Simulation summary

gaseous W(C2H4)(CO)4⁺, doublet, cation of: tetracarbonyl(ethylene)tungsten; ωB97X-D3(BJ); shortest central atom–ligand distance d(W–C): 2.026 Å; longest W–C distance from the central atom to a ligand: 2.298 Å; θ_min(C–W–C): 87 deg; ∠(C–W–C)_max: 173 deg; smallest C-W-C2H4 angle: 93 degrees; largest C-W-C2H4 angle: 140 degrees